Calculated properties

TmH2 in Fm-3m was studied in r2SCAN meta-GGA, where its mean Bader charge (Tm) equals 1.67 e and its mean Bader charge (H) equals -0.83 e. orthorhombic GdWB4 in Pbam, #55 was studied in r2SCAN meta-GGA, where its mean Bader basin volume (Gd) equals 14.5 Å³, its mean Bader basin volume (W) equals 13.8 Å³ and its mean Bader basin volume (B) equals 9.0 Å³. Within r2SCAN meta-GGA, monoclinic Sc4Ga2Al5 in P2/m, #10 is found to have a mean Bader basin volume (Sc) of 12.2 Å³, a mean Bader basin volume (Ga) of 23.2 Å³ and a mean Bader basin volume (Al) of 21.8 Å³. Within r2SCAN meta-GGA, hexagonal Sc3CuAl3Ge2 in P-62m, #189 is found to have an interband ε2 (3 eV) of 15 and an interband ε2 (5 eV) of 10. Within r2SCAN meta-GGA, cubic Co3Ni in Pm-3m, #221 is found to have a permittivity at 633 nm (ε1) of -9.6 and a permittivity at 633 nm (ε2) of 17. Within r²SCAN+U, hexagonal Cs5CdNi4F15 in P6_3/mmc, #194 is found to have a largest spin moment within a sphere of 1.74 μB and a best other order less best altermagnet of -2.1 meV per magnetic atom. orthorhombic Ba3CeS7 in Imm2, #44 was studied in r²SCAN+rVV10, where its distance to the next valence band equals 0.13 eV. Within HSE06 hybrid DFT, monoclinic BaBr2·2H2O in C2/c, #15 is found to have a computed band gap of 5.72 eV. cubic La2MnGa6 in Fm-3m, #225 was studied in r2SCAN meta-GGA, where its mean Bader charge (La) equals 1.39 e, its mean Bader charge (Mn) equals 0.38 e and its mean Bader charge (Ga) equals -0.53 e. Within r2SCAN meta-GGA, V5Fe6Zn in Immm is found to have a plasma frequency of 3.38 eV, a rms Fermi velocity of 2.49 ×10⁵ m/s, a resistivity times mean free path of 11.9 ×10⁻¹⁶ Ω m², a lowest plasma frequency of 2.84 eV, a highest plasma frequency of 3.72 eV and a resistivity times mean free path along best axis of 10.3 ×10⁻¹⁶ Ω m². Within r²SCAN+rVV10, triclinic C16H20Cl2CuN4O10 in P-1, #2 is found to have an elastic constant (C45) of 0.0 GPa, an elastic constant (C46) of 0.0 GPa and an elastic constant (C56) of 0.9 GPa. CaLa2Ni in Cmcm was studied in r2SCAN meta-GGA, where its volume equals 30.2 Å³/atom.